First-principles data

## CoPd4Zn (P4/mmm), at 6 GPa
DFT (LDA) results
magnetic moment: 0.4 μB per atom

## As2 In3 Li1 S2 (P-4m2, #115)
PET-MAD-S 1.6 (machine-learned potential) results
E_f: -0.7 eV/atom

## Ge1 Ta2 (I4/mmm, #139)
PET-OMat-S (machine-learned potential) results
second-order elastic constant C44: 85.83 GPa
Poisson's ratio νH in the Hill approximation: 0.292
longitudinal sound velocity vl (polycrystalline): 4.649 km s⁻¹
polycrystalline shear wave velocity: 2.520 km s⁻¹
Debye temperature from elastic constants: 323.6 K

## ZrTiSn2Se2 (P4mm), at 4 GPa
N12 results
DOS within ~0.2 eV of EF: 0.410 states/eV per atom

## RbTe (Pbam), +2.4% uniaxial strain along [100]
DFT (r2SCAN) results
atomic volume: 41 Å³ per atom

## Cu3 Ti2 (I4/mmm, #139), [001]–[100] shear strain: +0.75%
HISS results
magnetic moment: 0.4 μB per atom

## Fe1 Pt2 Zn1 (P4/mmm, #123), +2.4% biaxial (001) strain at constant perpendicular cell length
SOGGA results
average of the two in-plane principal stresses (tension taken as positive): 10.42 GPa

## Cr1 Mo1 N3 V1 (P3m1, #156)
DFT-PBEsol results
remark: doubtful
bulk elastic modulus: 314 GPa